We ran HISS+SOC on a (110)-oriented RuIrCuAl surface (P4mm) (6.1 Å thick) and found that its density of states within about 0.2 eV of the Fermi level is 0.387 states/eV per atom.

When RhPd3Te6 (R3) is calculated with AM05, the density of states within about 0.4 eV of the Fermi level is 0.546 states/eV per atom.

We ran LDA on Ba2MgRuO6 (Fm-3m) (remark: not the ground state) and found that its density of states within about 0.4 eV of the Fermi level is 0.511 states/eV per atom, its spin polarisation near the Fermi level is 27.00 % and its largest spin moment on one atom is 0.826 μB.

We ran PBEsol on a (110)-oriented Zr4CrZn3 surface (P4/mmm) (4.6 Å thick) and found that its surface energy is 1.86 J/m2.